monoclinic Li3YPu2S6 (#12) | r2SCAN | EFG Vzz (Y) 1.22 ×10²¹ V/m² | yttrium electric field gradient (EFG) asymmetry parameter 0.02
orthorhombic YZnInSe3 (#62) | r²SCAN+rVV10 | EFG Vzz (In) -0.79 ×10²¹ V/m² | indium electric field gradient (EFG) asymmetry parameter 1 | magnitude of e²qQ/h at the In site 14.7 MHz | maximum indium nuclear quadrupole resonance (NQR) frequency 2.24 MHz